First-principles data

HSE06 ΔSCF run on crystalline Si(001) with a nitrided SiO2 overlayer, Si atom (bonded to 1 O at 1.68 Å and 2 Si at 2.40 Å; 2.5 Å from the defect's centre; 1.3 Å into the Si from the interface) at a regular Si-Si bond with added F (charge -1; 1.2 Å into the Si from the interface) in a stack (remark: atoms' shifts narrowly missed their lab check; one small model of the interface; atoms move off their sites; the frozen core made Si's shifts 12% too large in test molecules) finished: Si 2p CLS vs. the same atom with the defect absent = -1.17 eV
PBEsol ΔSCF on r2SCAN geometries run on diamond cubic elemental silicon, In_Si-Sb_Si, charge 0, atom: Si with 3 Si at 2.33 Å and 1 In at 2.50 Å, 2.5 Å from the defect (remark: such values missed their lab check; one k-point can split like atoms by about 0.3 eV; the frozen core may make Si's shifts 10 to 20% too large) finished: Si 2p core-level shift relative to the perfect crystal = -0.45 eV